With AM05, we obtain for HfPd (Cmcm) a volume per atom of 18 Å3/atom.
Calculations on Li5CuO4 (C2/m) with hybrid DFT (HSE06) yield a calculated E_gap of 2.7 eV.